Simulation summary

Compound, Symmetry, System, Method, Remark, Result
monoclinic O₂Zr, -, "indium atom occupying a zirconium lattice site (InZr), charge +1, spin 1, about C1 symmetry, nucleus: O with 2 Zr at 2.17 to 2.32 Å and 1 In at 2.21 Å, with the most spin", HSE06, "a lower, rearranged state exists", p-orbital spin population in the atom's PAW sphere 0.688 electrons
TiO₂-ended tetragonal SrTiO₃(001) after HCl adsorption at 7.4 per nm² on the bare surface, -, "periodic surface cell, 1.21 nm² in area", RPBE//r2SCAN+rVV10, "a rebuilt layer, which a real surface needn't reach", "shift of the vacuum level from the unmodified surface, relative to the potential deep in the slab 0.99 eV"
β-Si3N4(0001) with 6.0 F and 6.0 NH per nm², -, "etch step (*N)2(*NH)SiF + CF4(g) → (*N)2SiF2 + *NH(CF3) (CF4 breaking the Si-N back bond (to *NH)), 1.50 nm² cell", r2SCAN+rVV10, a structure isn't fully relaxed, "ΔE_ZPE, adsorbed reactant to TS -0.03 eV; ΔE_ZPE of the transition state vs. separated reactants -0.01 eV"
clean anatase TiO₂(101) surface, -, "ordered monolayer of the phosphonic acid C7H9O3P (R-PO(OH)2 → RPO3H* + H*, R = benzyl, H* on a surface anion)", rev-vdW-DF2, "not checked against measurements; a small difference, which magnifies errors; at one density or more, protons moved, so the layer isn't quite the equation's product", "ΔE per added molecule (2.58 → 3.45 molecules/nm², ΔE < 0 favorable) -2.1 eV; ΔE per added molecule (3.45 → 5.17 molecules/nm², ΔE < 0 favorable) -0.9 eV"
O diffusion along the coincidence interface of Ir(111) with TiN(001), -, "16:11 heterointerface supercell, azimuthal angle 4.3°, misfit strain of 3.6% and 0.3% accommodated in TiN", r2SCAN, this method missed its lab check; an idealized interface, "segregation energy from the Ir lattice interior, most stable bulk site as reference (negative = stable segregation) -2.58 eV"
cubic In₂O₃, -, "molybdenum–magnesium defect pair (MoIn–MgIn), charge +1, spin 1/2, on the In site with 6 O at a mean 2.18 Å and the In site with 6 O at a mean 2.19 Å, about C1 symmetry, nucleus: In with 6 O at 2.11 to 2.43 Å, 3.41 Å from the atom with the most spin", PBEsol on HSE06 geometries, the isotropic part lacks core polarization, indium-115 isotropic HFC constant 63.9 MHz; axial hyperfine parameter b for indium-115 (with A∥ = a + 2b) 0.38 MHz
metal-insulator-metal stack of monoclinic (010) ZrO₂ with (001) TiN electrodes and an additional oxygen dose of 5.5 × 10¹⁴ atoms/cm², -, Zr atom (bonded to 6 O at 2.04 to 2.21 Å; bonded to the added O; 3.1 Å into the monoclinic ZrO2(010) from the electrode's outer plane) at interstitial O (4.3 Å into the monoclinic ZrO2(010) from the electrode's outer plane) in a stack, PBEsol ΔSCF on r2SCAN geometries, "atoms' shifts narrowly missed their lab check; one small model of the interface; includes a wider rearrangement of the stack; a final state screened by an electron from the metal, up to 1 eV under the poorly screened one; the shift's zero is unsure by a few tenths of an eV", "Zr 3d core-level binding-energy shift ΔEB from the mean peak position 3 to 5.5 Å from the metal in monoclinic ZrO₂(010) with the defect absent -0.17 eV; Zr 3d binding energy shift due to initial-state effects, taking as reference the mean line 3 to 5.5 Å from the metal in the defect-free monoclinic ZrO₂(010) film 0.05 eV; final-state (screening) component of the Zr 3d binding-energy shift with respect to the mean peak position 3–5.5 Å from the metal in monoclinic ZrO₂(010) without the defect -0.22 eV"
Mo(110)/a-Al₂O₃/Mo(110), -, model's only Al atom bonded to four O and two Mo in the amorphous Al2O3 in a stack, PBEsol on r2SCAN geometries, "atoms' shifts narrowly missed their lab check; one small model of the interface; the stack has a lower, rebuilt form; the shift's zero is unsure by a few tenths of an eV; the frozen core made Al's shifts 12% off in test molecules", initial-state Al 2p binding-energy shift (relative to the mean line 3 to 5.5 Å from the metal in the amorphous Al2O3) -0.06 eV
amorphous 3:1:1 indium-gallium-zinc oxide, -, "In atom (with a share of the trapped electrons; neighbours O at 2.06, 2.14 and 2.15 Å; nearest metal In at 2.80 Å; 5.17 Å from the defect) at interstitial H (charge -1; as a hydroxyl; nearest metals Zn at 2.3 Å, In at 2.4 Å, In at 2.5 Å, In at 3.0 Å and In at 3.2 Å)", r2SCAN ΔSCF, "not checked against measurements; a learned potential made the glass; it may ionize in a larger cell; metals trap two of the electrons, and in HSE06 such forms are almost never as stable as charge +1; without the cell's charged background, about 0.2 eV higher per unit of positive charge", In 3d BE shift vs. mean In BE of the defect-free film -0.52 eV
m-HfO₂, -, "vacancy–sulfur defect pair (VO–SO), O sites with 3 Hf ligands, mean bond length 2.08 Å, and 3 Hf ligands, mean bond length 2.08 Å, net spin moment 0 μB when the charge is 0 and 1 μB when it is -1, metastable geometry at charge 0", HSE06, "one charge is never the lowest (negative U); from an extrapolated curve; such barriers missed their lab check, and real ones can be far lower", "nonradiative electron capture barrier in the Marcus approximation, charge state 0 before capture 0.06 eV"
amorphous 5:1:6 indium-gallium-zinc oxide, -, "O atom (bonded to 1 In and 2 Zn at 1.91 to 2.12 Å), pristine structure from quench run 6", r2SCAN, such values missed their lab check; a learned potential made the glass, ¹⁷O C_Q 3.51 MHz; asymmetry parameter of the nuclear quadrupole interaction 0.58
"*CH₃CH(CH₃)OH → *CH₃CH(CH₃)O + *H on CH₂CHCHCH₂*-precovered Mo(110), 1.8 CH₂CHCHCH₂* nm⁻²", -, slab area 1.12 × 10⁻¹⁴ cm² per cell, optB88-vdW//rev-vdW-DF2, the same calculation in rev-vdW-DF2 missed its lab check on clean surfaces' barriers; the layer has a lower arrangement that the search missed; any barrier to entering the layer is left out, transition-state energy referenced to the vapor-phase reactant -0.61 eV
Mo₃Si, No. 223, gallium interstitial defect (Gaᵢ), RPBE on r2SCAN geometries, not checked against measurements, E_sol(Ga) vs. bulk Ga 5.89 eV
reaction Ir(C2H4)2(acac)(g) + 1.528 B2H6(g) → Ir(s) + 1/2 Hacac(g) + 11/6 CH3CHCH2(g) + CO(g) + 55/18 BH3(g), -, "Hacac: acetylacetone (enol), acac: acetylacetonate", optB88-vdW//rev-vdW-DF2, "this method missed its lab check, putting depositions too far uphill", "electronic energy of reaction 3.08 eV; free energy change of the reaction at 200 °C, 1 bar of each gas -0.37 eV; free energy change of the reaction at 300 °C, 1 bar of each gas -0.99 eV; free energy change of the reaction at 400 °C, 1 bar of each gas -1.62 eV"
bare Ta(110), -, "C atom (in C8H13Pt; bonded to 3 C) of reacted Pt(MeCp)Me3 (split into C8H13Pt (on Ta) and CH3 (on Ta)), coverage 0.81 per nm²", r2SCAN ΔSCF on r2SCAN+rVV10 geometries, "its lab check passed, but had no case like this; other products may be lower", "EB(C 1s) (EF = 0, calibrated to one experimental line) 284.15 eV"
"GaN(10-10), with one NH2 on each top Ga and one H on each top N", -, "Br atom (no bond to the surface; accepting 5 H bonds from N) of reacted HBr (split into Br (with no bond to the surface) and H (on N)), coverage 1.01 per nm²", r2SCAN on r2SCAN+rVV10 geometries, other products may be lower, "Bader charge on Br in the ground state -0.76 e; Br Bader charge (core-hole state, incl. hole charge) 0.04 e; adsorbate's uptake of Bader electrons in response to core ionisation (overstates the charge transfer) 0.21"
amorphous In-Ga-Zn oxide (In:Ga:Zn = 1:4:1), -, "Ga atom (bonded to 4 O; 3.80 Å from the defect) at an O vacancy holding one H (charge -1; as H on metal; the missing O was bonded to 1 In, 1 Ga and 1 Zn; nearest metals Ga at 1.7 Å, In at 2.0 Å, Zn at 2.2 Å, Ga at 3.2 Å and Ga at 3.7 Å)", r2SCAN, "not checked against measurements; a learned potential made the glass; metals trap two of the electrons, and in HSE06 such forms are almost never as stable as charge +1; without the cell's charged background, about 0.2 eV higher per unit of positive charge; with the core hole its sign may differ", "Ga 1s BE shift (initial state only) vs. mean Ga BE of the defect-free film -0.18 eV; Ga 1s binding energy shift in the initial-state approximation, relative to the same atom without the defect -0.16 eV"
atomic nitrogen incorporated interstitially just below the Si-terminated (10-12) facet of TaSi₂, -, "least strongly bound atom of the N adlayer (4.9 nm⁻², 5 per cell), lowest-energy site at a depth of up to 2.15 Å, other adatoms remaining on the surface", rev-vdW-DF2, -, "smallest of the three nitrogen vibration frequencies in the rigid-lattice approximation 391 cm⁻¹; N vib. freq. (fixed host, 2nd highest of 3 modes) 497 cm⁻¹; N vibrational frequency (highest of three modes, frozen lattice) 656 cm⁻¹"
O vacancy with added F near the interface of orthorhombic Hf₀.₅Zr₀.₅O₂(100) on amorphous SiO₂, -, 1.9 Å from interface 1 on the amorphous SiO₂ side, HISS, one site in one model; a metastable level in HSE06; the same calculation in HSE06 missed its lab check, ε(+1/0) − E_VBM (orthorhombic Hf₀.₅Zr₀.₅O₂) 5.16 eV; ε(0/-1) − E_VBM (orthorhombic Hf₀.₅Zr₀.₅O₂) 2.87 eV
otherwise hydrogen-terminated Ge(001) 2x1 surface, -, "reaction Cl* + H* → HCl(g) (recombinative desorption) at facing atoms of two dimer rows (Ge-Cl and Sn-H), slab model with a 2.56 nm² lateral cell", rev-vdW-DF2//r2SCAN+rVV10, r2SCAN+rVV10 missed its lab check on barriers, "activation barrier 1.71 eV; reverse barrier from the adsorbed products 0.03 eV; maximum uphill energy along the full pathway through desorption, from any state to any later one 1.88 eV"
amorphous In-Ga oxide (In:Ga = 3:1), -, "O atom (neighbours Ga at 1.85 Å (which has 4 O), In at 2.16 Å (5 O), In at 2.24 Å (3 O); 3.08 Å from the defect) at an O vacancy (charge 0; the missing O was bonded to 3 In; nearest metals In at 1.6 Å, In at 2.2 Å, In at 2.6 Å, In at 2.8 Å and Ga at 3.0 Å), 1 eV broadening, energy scale calibrated to ZnO's measured peak", r2SCAN with a full core hole, not checked against measurements; a learned potential made the glass, peak absorption cross section at the oxygen K edge (1st peak out of 3) 0.99 Mb; X-ray absorption cross-section σ at the 2nd of 3 O K-edge peaks 0.86 Mb; photoabsorption cross-section σ at the 3rd of 3 O K-edge peaks 0.38 Mb
sinoite (N₂OSi₂), -, "fluorine atom occupying an oxygen lattice site (FO), M_tot = 0 μ_B at q = +1, M_tot = 1 μ_B at q = 0", r2SCAN, "one charge is never the lowest (negative U); one vibration describes it poorly; such barriers missed their lab check, and real ones can be far lower", "Eb,p (classical, CC diagram, q = 0 before capture) 0.45 eV"
monoclinic Ga₂O₃, -, "vacancy–sulfur defect pair (VGa–SO), Ga site: 4-fold O coordination, mean distance 1.84 Å, O site: 3-fold Ga coordination, mean distance 1.87 Å, net moment 0 μB (q = +3) and 1 μB (q = +2)", HSE06, it has rearranged away from the named sites; the same atoms are lower as another defect; one charge is never the lowest (negative U); one vibration describes it poorly; the host also self-traps holes; such values missed their lab check, "PL FWHM (0 K, hole capture, initial charge +2) 0.51 eV"
C, Fd-3m, "Pt on C's site, net spin 3 μB at charge -1 and 2 μB at charge -2", DD-r2SCAN, such values missed their lab check, "E_abs for electron photoemission to the conduction band from q = -2 (vertical) 0.34 eV; vertical PL energy, valence band hole captured by the defect at q = -2 5.25 eV"